Simulation summary

r²SCAN run on diamond cubic Si (Fd-3m), interstitial Be, net spin 1 μB at charge +1 and 0 μB at charge 0, in a metastable form at charge 0 (remark: such barriers missed their lab check, and real ones can be far lower) finished: Marcus-theory energy barrier to electron capture, initial charge +1 = 0.05 eV, classical hole-capture energy barrier from the crossing of the configuration-coordinate curves, initial charge 0 = 1.15 eV
HSE06 run on GaN, Mo_i, overall spin moment 3 μB when the defect charge is +3, 2 μB when it is +2 (remark: such barriers missed their lab check, and real ones can be far lower) finished: Marcus-theory energy barrier to electron capture, initial charge +3 = 0.32 eV, classical hole-capture energy barrier from the crossing of the configuration-coordinate curves, initial charge +2 = 0.28 eV, Marcus-theory energy barrier to hole capture, initial charge +2 = 0.25 eV